First-principles data

Q: What does transition-state theory on RPBE//r2SCAN+rVV10 give for the reaction Sb (second layer) + Si (top layer) → Sb (top layer) + Si (second layer) (direct exchange between the top two layers; the two bonded atoms swap places directly, with no adatom or vacancy to help) on clean Si(001)-2×1, strained by +1.5% in its plane (2.44 nm² cell) (remark: not checked against measurements; a bare dimer is flat rather than buckled in some state; its electronic state is in doubt; on this stretched face a flat dimer may be lower)?
A: The log10(k/s⁻¹) at 400 °C is 6.7, the log10(k/s⁻¹) at 600 °C is 8.2, the log10(k/s⁻¹) at 800 °C is 9.2 and the log10(k/s⁻¹) at 1000 °C is 9.8.

Task: estimate the ωB97M-V//ωB97X-D3(BJ) result for the gas-phase reaction AlI₃⁻ → AlI₂ + I⁻ (remark: not checked against measurements).
Answer: dissociation energy at 0 K 2.08 eV

Q: What does rev-vdW-DF2 give for COH_ad → CO_ad + H_ad on Al-terminated γ-TiAl (110) (remark: not checked against measurements)?
A: The reaction energy with each species adsorbed separately is -0.92 eV.

Q: What does r2SCAN+rVV10 give for the reaction Al(CH3)3(g) → Al(CH3)2* + CH3* (dissociative adsorption; Al(CH3)2 goes to the As atom and CH3 to the Al atom) at two bonded surface atoms (bare Al and bare As) on clean AlAs(110) surface (1.36 nm² cell)?
A: The ZPE contribution to the surface reaction barrier Ea, referenced to the adsorbed reactant is -0.03 eV, the ΔE_ZPE of the TS with respect to the separated reactants is 0.05 eV, the change in zero-point energy on adsorption, before reaction is 0.08 eV and the ZPE(product) − ZPE(separated reactants) is 0.05 eV.

Q: What does r2SCAN+rVV10 give for one Ar atom in low-density amorphous SiO₂ (at one cell's lowest site, centred 3.35 Å from the nearest atom of the undisturbed glass, closest contact Ar to O 3.36 Å, at rest) (remark: the glass is a bond-switching model)?
A: The Bader effective charge of argon is 0.00 e, the maximum displacement magnitude among the glass matrix atoms is 0.02 angstrom and the distortion energy of the glass matrix is 0.00 eV.

Task: estimate the r2SCAN meta-GGA result for fcc Cu(111) with a Cl coverage of 4.5 atoms/nm², randomly deposited and annealed (mean of 2 samples, 89 Å² surface cell) (remark: not checked against measurements).
Answer: fraction of reflected electrons with conserved in-plane wavevector 0.51 and share of reflected electrons that change band 0.00

Q: What does ωB97M-V//r2SCAN+rVV10 give for the etch step *Zn + *OH + HF(g) → *Zn-F + H2O(g) (HF turning OH into H2O) on hydroxylated wurtzite ZnO(0001), with 5.6 bridging OH per nm² (1.08 nm² cell) (remark: not checked against measurements; a higher saddle may lie on the way; the polar slab has an unscreened field; the product is barely a minimum; the saddle covers only a later part of the step; the saddle covers only part of the step)?
A: The barrier for the reverse step, starting from the adsorbed products is 0.03 eV.

Task: estimate the r2SCAN meta-GGA result for an O atom (neighbours Ga at 1.90 Å (which has 5 O), Ga at 1.94 Å (5 O), Ga at 1.98 Å (5 O), Zn at 2.15 Å (5 O); 2.46 Å from the defect) at interstitial H (charge 0; as H on metal; nearest metals Zn at 1.8 Å, Ga at 2.6 Å, Ga at 2.7 Å, Ga at 2.9 Å and Zn at 3.1 Å) in amorphous In-Ga-Zn oxide (In:Ga:Zn = 2:3:1) (remark: a learned potential made the glass; this form is never the stable one in HSE06).
Answer: Fermi contact coupling A_iso of ¹⁷O -37.7 MHz, ¹⁷O hyperfine principal value (smallest in magnitude) -23.3 MHz, intermediate-magnitude principal component of the oxygen-17 hyperfine interaction -23.4 MHz and ¹⁷O hyperfine principal value (largest in magnitude) -66.5 MHz

Q: What does r2SCAN+rVV10 give for NH adsorbed on hydroxylated m-ZrO₂(1̄11), 4.5 bridging OH nm⁻² (coverage 0.75 per nm², intact)?
A: The net Bader charge of the adsorbate is -0.38 e, the E_vac(after adsorption) − E_vac(before adsorption) is -0.10 eV and the magnitude of the net Hirshfeld spin moment on the adsorbate is 0.00 Bohr magnetons.

Task: estimate the PBE0-D3(BJ)//ωB97X-D3(BJ) result for the gas-phase dissociative ionization e⁻ + AsH2(NEtMe) → AsH2⁺ + NEtMe + 2 e⁻ (remark: not checked against measurements).
Answer: reaction threshold energy from thermochemistry at 0 K 11.63 eV

Q: What does r2SCAN meta-GGA give for oxygen interstitial (O_i) in amorphous Ga-Zn oxide with Ga:Zn = 1:5 (at a site where it rests at charge 0 as a peroxide ion, with O bonded to Zn at 1.93 Å, Zn at 2.08 Å, and O bonded to Zn at 1.94 Å, Zn at 1.98 Å) (remark: a learned potential made the glass; not checked against measurements, and a related check on crystals missed; one site in one model; includes a lasting rearrangement of the glass)?
A: The (0/2-) thermodynamic transition level above the valence band edge is 0.32 eV.

Task: estimate the ωB97M-V/SMD//B3LYP-D4 result for Si-O bond breaking by H2O in the water-solvated Si(OSiH₃)(OH)F-OSiH₃ cluster model of SiO₂ (3 further explicit waters, in pure water, associative path) (remark: this method missed its lab check).
Answer: electronic part (gas phase) of the Gibbs activation barrier at 25 °C 44.9 kJ/mol, contribution of implicit solvation to the free energy of activation at 25 °C -37.2 kJ/mol, ΔZPE‡ at 25 °C 1.7 kJ/mol, thermal enthalpy contribution to the Gibbs free energy of activation at 25 °C -4.0 kJ/mol and -TΔS term in the Gibbs free energy barrier at 25 °C 52.9 kJ/mol

Q: What does r2SCAN+rVV10 + harmonic transition-state theory on rescaled r2SCAN geometries and vibrations give for oxygen interstitial migration in cubic nickel monoaluminide [Pm3̄m, cubic] (under 1 bar of O2, as if the solution stayed dilute and no compound formed) (remark: not checked against measurements; rough, as the barrier is comparable to kT; beyond the dilute limit, so only a formal value)?
A: The common logarithm of the permeability coefficient in atoms per metre per second at 100 °C is 25.3, the common logarithm of the permeability coefficient in atoms per metre per second at 400 °C is 21.9 and the common logarithm of the permeability coefficient in atoms per metre per second at 800 °C is 20.3.

Task: estimate the HSE06 on r2SCAN geometries (VASP) result for C solute atom at an Ge lattice site, coherent TB on (111), in cubic germanium [Fd3̄m, cubic] (charge 0) (remark: not checked against measurements).
Answer: E_seg at the site nearest the fault plane, negative for binding 0.033 eV and segregation energy at the lowest-energy site near the fault (negative = bound) -0.014 eV

Task: estimate the TASK result for an O vacancy near the interface of SiO₂ on Si₃N₄ (2.6 Å into the amorphous SiO2 from interface 2, at a site bonded to 2 Si) (remark: one site in one model; shallow levels aren't counted).
Answer: stable charge state at the a-Si₃N₄ VBM 2 e and equilibrium defect charge in the n-type limit, EF = EC of amorphous Si₃N₄ 0.00 e

Task: estimate the r2SCAN ΔSCF result for a carbon dopant on an oxygen site (CO) in rutile tin(IV) oxide [P4₂/mnm, tetragonal] (charge +2, atom: Sn with 3 O at 2.02 to 2.32 Å and 1 C at 2.10 Å, 1.2 Å from the defect) (remark: such values missed their lab check, which had only other elements).
Answer: binding-energy shift of the Sn 3d photoemission peak from its position in the defect-free material 0.24 eV, initial-state Sn 3d binding-energy shift with respect to the pristine crystal 0.81 eV and final-state relaxation contribution to the Sn 3d BE shift from the perfect-lattice value -0.57 eV

Q: What does RPBE//rev-vdW-DF2 give for CH3C(CH2)OH adsorbed on Ni(111) (remark: the same calculation in rev-vdW-DF2 missed its lab check)?
A: The surface binding energy of the adsorbate, Eb (negative if bound) is 0.07 eV and the formation energy relative to CH₄(g), H₂O(g) and H₂(g) is 3.79 eV.

Q: What does r2SCAN-D4/SMD//B3LYP-D4 give for the solution-phase Si-Si bond oxidation of Si(SiH₃)(OH)F-SiH₃ (Si cluster model, oxidizer: H₂O₂, solvent: water) (3 further explicit waters, etchant at 1 mol/L, multistep oxidation) (remark: this method missed its lab check; the change with temperature is unreliable)?
A: The log10 of the Eyring rate constant per bond (s⁻¹) at 80 °C and 1 M etchant is 5.5.

Q: What does ωB97M-V//ωB97X-D3(BJ) give for cleavage of the Ir(CO)–N₂ bond in gas-phase Ir(CO)(N₂) (remark: not checked against measurements)?
A: The BDE(0 K) is 1.07 eV.

Task: estimate the RPBE on rescaled r2SCAN geometries result for a free-standing 0.47 nm diameter [2-1-10] nanowire of Pd2Si [P-62m] (8 atoms per repeat, as Pd5Si3, 300 K, current along the wire) (remark: not checked against measurements; partly reconstructed from the ideal cut; functionals differ widely on its moments).
Answer: Sharvin conductance 1.59 G₀, ballistic conductance per unit cross-sectional area 0.687 ×10¹⁵ S/m², per-area ballistic conductance ratio (G/A)/(G/A)_bulk 1.91, fraction of bulk conductivity at the same constant scattering time 1.35 and percentage of ballistic conductance carried by majority-spin electrons 45 %

Task: estimate the r2SCAN+rVV10//rev-vdW-DF2 result for adsorbed AlI₃ on Al-terminated Al₃Ta(110) (remark: the same calculation in rev-vdW-DF2 missed its lab check on binding energies).
Answer: G_ads (harmonic), 10 Pa, 200 °C -1.40 eV, G_ads (harmonic), 10 Pa, 300 °C -1.13 eV and G_ads (harmonic), 10 Pa, 400 °C -0.87 eV

Q: What does rev-vdW-DF2//r2SCAN+rVV10 give for butanal adsorbed on clean Mo(110) (1.12 nm² cell) (remark: this method missed its lab check on desorption)?
A: The molecular E_ads, negative for exothermic adsorption is -2.31 eV.

Q: What does r2SCAN+rVV10 give for the reaction Ge2H6(g) → Ge2H5* + H* (dissociative adsorption) at two bonded surface atoms (bare Si and bare Si) on H-covered Si(110) surface, apart from the reacting sites (1.25 nm² cell) (remark: not checked against measurements; other bonds change too; the product isn't quite the equation's)?
A: The E(product) − E(separated reactants) is -1.38 eV.

Q: What does HSE06 on r2SCAN geometries give for an O atom (bonded to 2 In, 1 Ga and 1 Zn at 1.92 to 2.27 Å) in melt-quenched amorphous InGaZnO₄ (quench rate 3 K/ps) (defect-free, quenched sample 8) (remark: such values missed their lab check; a learned potential made the glass)?
A: The C_Q (e²qQ/h) of ¹⁷O is 1.56 MHz.

Q: What does LAK on r2SCAN geometries give for an O atom (bonded to 1 In and 3 Zn; 2.91 Å from the defect) at an O vacancy holding one H (charge +1; as H on metal; the missing O was bonded to 4 In; nearest metals In at 1.9 Å, In at 2.2 Å, In at 2.5 Å, Zn at 2.9 Å and In at 2.9 Å) in amorphous indium-zinc oxide (1:2 In:Zn) (remark: such values missed their lab check; a learned potential made the glass)?
A: The C_Q (e²qQ/h) of ¹⁷O is -2.12 MHz.

Q: What does rev-vdW-DF2 give for solid C14H42Si7 (SMILES C[Si](C)(C)[Si]1([Si](C)(C)C)[Si](C)(C)[Si](C)(C)[Si](C)(C)[Si]1(C)C) (molecular crystal, space group C2, 2 formula units per primitive cell)?
A: The mean distance between bonded silicon and carbon atoms is 1.897 angstrom, the mean Si-Si bond length is 2.364 Å, the shortest intermolecular H···H distance is 2.13 angstrom, the shortest C···H contact between neighbouring molecules is 2.88 angstrom and the shortest Si···H contact between neighbouring molecules is 3.51 angstrom.

Q: What does rev-vdW-DF2 on r2SCAN+rVV10 geometries give for one Pd atom on free-standing nanoporous graphene with a pore made by removing one carbon hexagon, its 6 rim atoms replaced by O (remark: not checked against measurements)?
A: The barrier to cross the sheet from its landing position is 1.10 eV.

Task: estimate the transition-state theory on HSE06-D3(BJ)//r2SCAN+rVV10 result for the etch step (*Ge)(*GeH)(*Si)Si(OH) + HCl(g) → (*Ge)(*GeH)SiCl(OH) + *SiH (HCl breaking the Si-Si back bond) on Si₀.₅Ge₀.₅(100) fully covered by OH–Si–Ge–H dimers, with the adsorbates on alternating sides of the row (at the Si that starts bonded to O at 1.66, Si at 2.36, Ge at 2.40 and Ge at 2.47 Å, whose 2.36 Å bond breaks, 1.22 nm² cell) (remark: r2SCAN+rVV10 missed its lab check on barriers; a lower path may exist; one random arrangement of the alloy).
Answer: log10 of the forward rate per vacant site (s⁻¹) from the gas at a reactant partial pressure of 1 Torr and 25 °C -14.3, log10 of the forward rate per vacant site (s⁻¹) from the gas at a reactant partial pressure of 1 Torr and 250 °C -7.2, log10 of the forward rate per vacant site (s⁻¹) from the gas at a reactant partial pressure of 1 Torr and 600 °C -3.3, log10 k (k in s⁻¹, reaction from the adsorbed state, 25 °C) -12.0, log10 k (k in s⁻¹, reaction from the adsorbed state, 250 °C) -1.5 and log10 k (k in s⁻¹, reaction from the adsorbed state, 600 °C) 4.1

Task: estimate the r2SCAN + T-matrix and Boltzmann transport result for Al on Hf's site in monoclinic HfO2 [P21/c] (charge -1, no free-carrier scattering, 1e20 defects/cm³, averaged over directions) (remark: this method missed its lab check on dopants that give free carriers; the host's anharmonic force constants fit less well than usual).
Answer: lattice thermal conductivity at 300 K with defect scattering from the mass difference only 12.2 W/(m K)

Q: What does r2SCAN+rVV10 give for a single Ir adatom on clean InP(110) (remark: this method missed its lab check on barriers; the adatom is metastable, as it's lower once it enters or rearranges the surface; it may sink or react before it hops; a lower route may have been missed; it lies within the top layers, so is no ordinary adatom)?
A: The lowest hopping diffusion barrier is 1.727 eV.

Task: estimate the binary-encounter-Bethe (BEB) theory on Hartree-Fock orbitals with an ωB97M-V threshold result for gaseous ZnEt2(OMe2) (name: (dimethyl ether)diethylzinc) (remark: not checked against measurements).
Answer: total cross section for ionization by electron impact at 70 eV 21.5 Å², total cross section for ionization by electron impact at 100 eV 21.1 Å², total cross section for ionization by electron impact at 200 eV 17.2 Å², total cross section for ionization by electron impact at 500 eV 10.5 Å² and total cross section for ionization by electron impact at 1000 eV 6.47 Å²

Q: What does PBE0-D3(BJ)//ωB97X-D3(BJ) give for the gas-phase dissociative ionization e⁻ + Rh(MeCp)(CO) → Rh(CO) + MeCp⁺ + 2 e⁻ (remark: not checked against measurements; a ground state's spin is unsure)?
A: The reaction threshold energy from thermochemistry at 0 K is 10.80 eV.